Computed values

Mg$_{2}$CuNiGe$_{2}$, (010) film, ~12 Å thick ({001} of the parent tetragonal lattice); PBEsol; lattice constant a: 5.552 Å; lattice constant b: 5.556 Å; mean distance to the nearest neighbour: 2.523 Å; height between the outermost atoms: 9.882 Å
Fe$_{4}$Ir (space group No. 87); PBEsol; lattice constant a: 6.447 Å; lattice constant c: 2.835 Å; density: 11.71 g/cm³; mean distance to the nearest neighbour: 2.459 Å; shortest distance between two atoms: 2.440 Å
Zr5S2Se8 (space group P-1), As substituting for S, 1 in 4; r²SCAN+D3(BJ); lattice constant a: 3.774 Å; lattice constant b: 7.133 Å; lattice constant c: 14.39 Å; mean distance from the doped site to its 3 nearest neighbours: 2.659 Å; change in volume per atom: -0.945 %
TaW$_{7}$ (space group No. 166); r2SCAN; lattice constant a: 9.002 Å; lattice constant c: 11.03 Å
Ga4AlAsSb4 (space group Imm2); r2SCAN; lattice constant a: 4.284 Å; lattice constant b: 4.285 Å; lattice constant c: 30.19 Å
Ag$_{2}$FeSiS$_{4}$ (space group No. 7), In at the Si position, 1 in every 4 substituted; r2SCAN; lattice constant a: 6.481 Å; lattice constant b: 6.651 Å; lattice constant c: 10.20 Å; mean distance from the doped site to its 4 nearest neighbours: 2.455 Å; change in volume per atom: 2.449 %
MnCu$_{4}$In (space group No. 186); r2SCAN; lattice constant a: 4.913 Å; lattice constant c: 7.883 Å
SrScP (space group No. 129), B at the P position, 1 in every 8 substituted; r2SCAN; lattice constant a: 4.211 Å; lattice constant c: 9.708 Å; mean distance from the doped site to its 4 nearest neighbours: 2.366 Å; change in volume per atom: 0.455 %